At the r2SCAN level, Ti3IrN in Pm-3m shows a 3d-projected local density of states at the Fermi level per eV per titanium atom of 0.64, a 5d-projected local density of states at the Fermi level per eV per iridium atom of 0.58 and a 2p-projected local density of states at the Fermi level per eV per nitrogen atom of 0.027.

At the r2SCAN+rVV10 level, La5 S2 Te5 in C2/m, no. 12 shows a 5d-projected local density of states at the Fermi level per eV per lanthanum atom of 0.32, a 4f-projected local density of states at the Fermi level per eV per lanthanum atom of 0.062, a 5s-projected local density of states at the Fermi level per eV per tellurium atom of 0.001, a 5p-projected local density of states at the Fermi level per eV per tellurium atom of 0.024 and a 3p-projected local density of states at the Fermi level per eV per sulfur atom of 0.012.